crystal, space group, system, theory, remark, change in the rigid work of separation per Ru atom (from the pure crystal's) [eV], "peak traction (in rigid separation, estimated at r2SCAN's peak opening) [GPa]", "relative change in the peak traction (from the pure crystal's, estimated at r2SCAN's peak opening) [%]"
copper (Cu), Fm-3m, "cleavage along a (111) plane doped with Ru at Cu sites, Ru coverage of the plane 18.09 atoms nm⁻² or 1 per primitive 1×1 cell, no net cell charge, cleavage through a 2.06 Å interlayer gap", PBEsol on rescaled r²SCAN geometries, not checked against measurements; may be of another magnetic state, 0.22, 29.8, 25.8